AlF adsorbed on Al-terminated D023-ZrAl3(110) | detailed balance with unit sticking on optB88-vdW//rev-vdW-DF2 (remark: the same calculation in rev-vdW-DF2 missed its lab check on binding energies) | lg(k_des/s⁻¹) at T = 200 °C -0.3 | lg(k_des/s⁻¹) at T = 300 °C 2.4 | lg(k_des/s⁻¹) at T = 400 °C 4.3
C2H4 adsorbed on Al-terminated Ni2Al3(10-11) | detailed balance with unit sticking on optB88-vdW//rev-vdW-DF2 (remark: the same calculation in rev-vdW-DF2 missed its lab check on binding energies) | lg(k_des/s⁻¹) at T = 200 °C -1.1 | lg(k_des/s⁻¹) at T = 300 °C 1.9 | lg(k_des/s⁻¹) at T = 400 °C 4.1
CH3CHCHC(CH3)O adsorbate on Al/Cu-terminated θ-phase CuAl2(101) | detailed balance with unit sticking on rev-vdW-DF2 (remark: this method missed its lab check on binding energies) | lg(k_des/s⁻¹) at T = 200 °C 0.1 | lg(k_des/s⁻¹) at T = 300 °C 3.3 | lg(k_des/s⁻¹) at T = 400 °C 5.5
CH3I/NiAl(100) (Al-terminated) | detailed balance with unit sticking on optB88-vdW//rev-vdW-DF2 (remark: the same calculation in rev-vdW-DF2 missed its lab check on binding energies) | lg(k_des/s⁻¹) at T = 200 °C 7.3 | lg(k_des/s⁻¹) at T = 300 °C 8.5 | lg(k_des/s⁻¹) at T = 400 °C 9.4
Al(CH3)3 adsorbed on Al/Ru-terminated RuAl(110) | detailed balance with unit sticking on RPBE//rev-vdW-DF2 (remark: the same calculation in rev-vdW-DF2 missed its lab check on binding energies) | lg(k_des/s⁻¹) at T = 200 °C 11.3 | lg(k_des/s⁻¹) at T = 300 °C 12.5 | lg(k_des/s⁻¹) at T = 400 °C 13.3
Al(CH3)3 adsorbed on Al/Cu-terminated η2-CuAl(001) (axes b < c < a) | detailed balance with unit sticking on rev-vdW-DF2 (remark: this method missed its lab check on binding energies) | lg(k_des/s⁻¹) at T = 200 °C 5.7 | lg(k_des/s⁻¹) at T = 300 °C 7.9 | lg(k_des/s⁻¹) at T = 400 °C 9.4